DFT results

| compound | case | method | principal value of A(⁴⁷Ti) with the smallest magnitude [MHz] | intermediate-magnitude principal value of the ⁴⁷Ti hyperfine tensor [MHz] | ⁴⁷Ti hyperfine matrix eigenvalue with the largest absolute value [MHz] | core-polarization contribution to the ⁴⁷Ti isotropic hyperfine coupling [MHz] |
|---|---|---|---|---|---|---|
| anatase (O₂Ti) | substitutional Ge impurity at the Ti site (Ge_Ti), charge +1, spin 1/2, about Cs symmetry, nucleus: Ti with 6 O at 1.87 to 2.30 Å, 2.3 Å from the atom with the most spin | HSE06 | 1.50 | 1.54 | 1.61 | -0.45 |